Simulation summary

When the Cr + I system (two neutral atoms in free space) (lowest electronic state found, relative to the separate atoms) is calculated with scalar-relativistic Hartree-Fock (remark: not checked against measurements), the interaction energy ΔE_int at 1.3 Å is 54.04 eV, the interaction energy ΔE_int at 1.4 Å is 36.67 eV, the interaction energy ΔE_int at 1.5 Å is 24.90 eV, the interaction energy ΔE_int at 1.6 Å is 16.67 eV, the interaction energy ΔE_int at 1.8 Å is 6.723 eV and the interaction energy ΔE_int at 2 Å is 1.780 eV. When the As + I system (two neutral atoms in free space) (lowest electronic state found, relative to the separate atoms) is calculated with scalar-relativistic CCSD(T) (remark: not checked against measurements), the interaction energy ΔE_int at 1.4 Å is 40.51 eV, the interaction energy ΔE_int at 1.5 Å is 26.70 eV, the interaction energy ΔE_int at 1.6 Å is 17.09 eV, the interaction energy ΔE_int at 1.8 Å is 5.888 eV, the interaction energy ΔE_int at 2 Å is 0.762 eV and the interaction energy ΔE_int at 2.2 Å is -1.373 eV. We ran scalar-relativistic LDA on the C + Mg system (two neutral atoms in free space) (lowest electronic state found, relative to the separate atoms) (remark: not checked against measurements) and found that its interaction energy ΔE_int at 0.3 Å is 802.6 eV, its interaction energy ΔE_int at 0.35 Å is 566.2 eV, its interaction energy ΔE_int at 0.4 Å is 405.3 eV, its interaction energy ΔE_int at 0.45 Å is 294.1 eV, its interaction energy ΔE_int at 0.5 Å is 216.7 eV and its interaction energy ΔE_int at 0.6 Å is 123.2 eV. We ran scalar-relativistic MP2 on the P + Cl system (two neutral atoms in free space) (lowest electronic state found, relative to the separate atoms) (remark: not checked against measurements) and found that its interaction energy ΔE_int at 1 Å is 72.81 eV, its interaction energy ΔE_int at 1.1 Å is 45.68 eV, its interaction energy ΔE_int at 1.2 Å is 27.32 eV, its interaction energy ΔE_int at 1.3 Å is 15.36 eV, its interaction energy ΔE_int at 1.4 Å is 7.727 eV and its interaction energy ΔE_int at 1.5 Å is 2.951 eV. We ran scalar-relativistic ωB97M-V on an isolated pair of neutral B and La atoms (lowest electronic state found, relative to the separate atoms) (remark: not checked against measurements) and found that its interaction energy ΔE_int at 1 Å is 54.59 eV, its interaction energy ΔE_int at 1.1 Å is 33.78 eV, its interaction energy ΔE_int at 1.2 Å is 20.30 eV, its interaction energy ΔE_int at 1.3 Å is 11.82 eV, its interaction energy ΔE_int at 1.4 Å is 6.563 eV and its interaction energy ΔE_int at 1.5 Å is 3.214 eV. We ran scalar-relativistic CCSD(T) on the Ne + Cs system (two neutral atoms in free space) (lowest electronic state found, relative to the separate atoms) (remark: not checked against measurements) and found that its interaction energy ΔE_int at 0.6 Å is 624.6 eV, its interaction energy ΔE_int at 0.7 Å is 390.5 eV, its interaction energy ΔE_int at 0.8 Å is 243.2 eV, its interaction energy ΔE_int at 0.9 Å is 150.9 eV, its interaction energy ΔE_int at 1 Å is 95.72 eV and its interaction energy ΔE_int at 1.1 Å is 62.77 eV. When the Ca + In system (two neutral atoms in free space) (lowest electronic state found, relative to the separate atoms) is calculated with scalar-relativistic ωB97M-V (remark: not checked against measurements), the interaction energy ΔE_int at 2 Å is 4.755 eV, the interaction energy ΔE_int at 2.2 Å is 2.429 eV, the interaction energy ΔE_int at 2.4 Å is 1.210 eV, the interaction energy ΔE_int at 2.6 Å is 0.504 eV and the interaction energy ΔE_int at 2.8 Å is -0.004 eV. We ran scalar-relativistic PBE0 on an isolated pair of neutral Ni and Os atoms (lowest electronic state found, relative to the separate atoms) (remark: not checked against measurements; lacks spin-orbit coupling, which matters here) and found that its interaction energy ΔE_int at 1 Å is 140.7 eV, its interaction energy ΔE_int at 1.1 Å is 83.89 eV, its interaction energy ΔE_int at 1.2 Å is 50.03 eV, its interaction energy ΔE_int at 1.3 Å is 29.67 eV, its interaction energy ΔE_int at 1.4 Å is 17.34 eV and its interaction energy ΔE_int at 1.5 Å is 9.858 eV. When an isolated pair of neutral Ne and Ni atoms (lowest electronic state found, relative to the separate atoms) is calculated with scalar-relativistic PBE0 (remark: not checked against measurements), the interaction energy ΔE_int at 1 Å is 40.69 eV, the interaction energy ΔE_int at 1.1 Å is 24.31 eV, the interaction energy ΔE_int at 1.2 Å is 14.51 eV, the interaction energy ΔE_int at 1.3 Å is 8.778 eV, the interaction energy ΔE_int at 1.4 Å is 5.422 eV and the interaction energy ΔE_int at 1.5 Å is 3.413 eV. We ran scalar-relativistic r²SCAN on the Cl + Ta system (two neutral atoms in free space) (lowest electronic state found, relative to the separate atoms) (remark: not checked against measurements) and found that its interaction energy ΔE_int at 0.3 Å is 7247.3 eV, its interaction energy ΔE_int at 0.35 Å is 4840.0 eV, its interaction energy ΔE_int at 0.4 Å is 3349.3 eV, its interaction energy ΔE_int at 0.45 Å is 2357.8 eV, its interaction energy ΔE_int at 0.5 Å is 1686.9 eV and its interaction energy ΔE_int at 0.6 Å is 921.3 eV. We ran scalar-relativistic CCSD(T) on an isolated pair of neutral F and Xe atoms (lowest electronic state found, relative to the separate atoms) (remark: not checked against measurements) and found that its interaction energy ΔE_int at 0.5 Å is 953.5 eV, its interaction energy ΔE_int at 0.6 Å is 548.3 eV, its interaction energy ΔE_int at 0.7 Å is 337.3 eV, its interaction energy ΔE_int at 0.8 Å is 213.0 eV, its interaction energy ΔE_int at 0.9 Å is 131.9 eV and its interaction energy ΔE_int at 1 Å is 80.38 eV. When an isolated pair of neutral He and Sb atoms (lowest electronic state found, relative to the separate atoms) is calculated with scalar-relativistic r²SCAN (remark: not checked against measurements), the interaction energy ΔE_int at 0.1 Å is 6848.1 eV, the interaction energy ΔE_int at 0.125 Å is 4729.9 eV, the interaction energy ΔE_int at 0.15 Å is 3450.1 eV, the interaction energy ΔE_int at 0.2 Å is 2058.1 eV, the interaction energy ΔE_int at 0.25 Å is 1332.2 eV and the interaction energy ΔE_int at 0.3 Å is 893.0 eV. We ran scalar-relativistic Hartree-Fock on the Cl + Hf system (two neutral atoms in free space) (lowest electronic state found, relative to the separate atoms) (remark: not checked against measurements) and found that its interaction energy ΔE_int at 0.7 Å is 538.1 eV, its interaction energy ΔE_int at 0.8 Å is 333.9 eV and its interaction energy ΔE_int at 0.9 Å is 210.9 eV. When an isolated pair of neutral I and Ir atoms (lowest electronic state found, relative to the separate atoms) is calculated with scalar-relativistic CCSD(T) (remark: not checked against measurements; lacks spin-orbit coupling, which matters here), the interaction energy ΔE_int at 1.2 Å is 137.7 eV, the interaction energy ΔE_int at 1.3 Å is 88.62 eV, the interaction energy ΔE_int at 1.4 Å is 56.03 eV, the interaction energy ΔE_int at 1.5 Å is 34.91 eV, the interaction energy ΔE_int at 1.6 Å is 21.16 eV and the interaction energy ΔE_int at 1.8 Å is 6.399 eV. When an isolated pair of neutral Ne and Sr atoms (lowest electronic state found, relative to the separate atoms) is calculated with scalar-relativistic Hartree-Fock (remark: not checked against measurements), the interaction energy ΔE_int at 0.5 Å is 806.8 eV, the interaction energy ΔE_int at 0.6 Å is 472.4 eV, the interaction energy ΔE_int at 0.7 Å is 277.0 eV, the interaction energy ΔE_int at 0.8 Å is 167.1 eV, the interaction energy ΔE_int at 0.9 Å is 105.6 eV and the interaction energy ΔE_int at 1 Å is 70.09 eV. We ran scalar-relativistic CCSD(T) on the Ge + Y system (two neutral atoms in free space) (lowest electronic state found, relative to the separate atoms) (remark: not checked against measurements) and found that its interaction energy ΔE_int at 0.9 Å is 229.4 eV, its interaction energy ΔE_int at 1 Å is 150.1 eV, its interaction energy ΔE_int at 1.1 Å is 99.49 eV, its interaction energy ΔE_int at 1.2 Å is 66.21 eV, its interaction energy ΔE_int at 1.3 Å is 43.69 eV and its interaction energy ΔE_int at 1.4 Å is 28.73 eV. When the Hf + Pb system (two neutral atoms in free space) (lowest electronic state found, relative to the separate atoms) is calculated with scalar-relativistic Hartree-Fock (remark: not checked against measurements; lacks spin-orbit coupling, which matters here), the interaction energy ΔE_int at 1.2 Å is 145.9 eV, the interaction energy ΔE_int at 1.3 Å is 98.25 eV, the interaction energy ΔE_int at 1.4 Å is 66.94 eV, the interaction energy ΔE_int at 1.5 Å is 45.80 eV, the interaction energy ΔE_int at 1.6 Å is 31.50 eV and the interaction energy ΔE_int at 1.8 Å is 14.89 eV. When the Al + Ba system (two neutral atoms in free space) (lowest electronic state found, relative to the separate atoms) is calculated with scalar-relativistic CCSD(T) (remark: not checked against measurements), the interaction energy ΔE_int at 2.4 Å is 1.056 eV and the interaction energy ΔE_int at 2.6 Å is 0.221 eV. We ran scalar-relativistic PBE0 on the Ar + Ti system (two neutral atoms in free space) (lowest electronic state found, relative to the separate atoms) (remark: not checked against measurements) and found that its interaction energy ΔE_int at 1.1 Å is 57.60 eV, its interaction energy ΔE_int at 1.2 Å is 39.55 eV, its interaction energy ΔE_int at 1.3 Å is 27.38 eV, its interaction energy ΔE_int at 1.4 Å is 18.96 eV, its interaction energy ΔE_int at 1.5 Å is 13.06 eV and its interaction energy ΔE_int at 1.6 Å is 8.938 eV. When the Cr + Te system (two neutral atoms in free space) (lowest electronic state found, relative to the separate atoms) is calculated with scalar-relativistic r²SCAN (remark: not checked against measurements), the interaction energy ΔE_int at 2.2 Å is -1.860 eV. We ran scalar-relativistic ωB97M-V on the As + Ru system (two neutral atoms in free space) (lowest electronic state found, relative to the separate atoms) (remark: not checked against measurements) and found that its interaction energy ΔE_int at 0.7 Å is 667.7 eV, its interaction energy ΔE_int at 0.8 Å is 408.8 eV, its interaction energy ΔE_int at 0.9 Å is 257.3 eV, its interaction energy ΔE_int at 1 Å is 163.0 eV, its interaction energy ΔE_int at 1.1 Å is 102.4 eV and its interaction energy ΔE_int at 1.2 Å is 62.93 eV. We ran scalar-relativistic PBE0 on the Ag + Hg system (two neutral atoms in free space) (lowest electronic state found, relative to the separate atoms) (remark: not checked against measurements) and found that its interaction energy ΔE_int at 0.9 Å is 485.9 eV, its interaction energy ΔE_int at 1 Å is 310.5 eV, its interaction energy ΔE_int at 1.1 Å is 202.0 eV, its interaction energy ΔE_int at 1.2 Å is 132.8 eV, its interaction energy ΔE_int at 1.3 Å is 88.24 eV and its interaction energy ΔE_int at 1.4 Å is 58.61 eV. When an isolated pair of neutral Sn and W atoms (lowest electronic state found, relative to the separate atoms) is calculated with scalar-relativistic PBE0 (remark: not checked against measurements), the interaction energy ΔE_int at 0.9 Å is 445.8 eV and the interaction energy ΔE_int at 1 Å is 281.8 eV. We ran scalar-relativistic PBE0 on an isolated pair of neutral Mn and Ta atoms (lowest electronic state found, relative to the separate atoms) (remark: not checked against measurements; lacks spin-orbit coupling, which matters here) and found that its interaction energy ΔE_int at 1 Å is 119.0 eV, its interaction energy ΔE_int at 1.1 Å is 68.49 eV, its interaction energy ΔE_int at 1.2 Å is 38.57 eV, its interaction energy ΔE_int at 1.3 Å is 20.84 eV, its interaction energy ΔE_int at 1.4 Å is 10.58 eV and its interaction energy ΔE_int at 1.5 Å is 4.925 eV.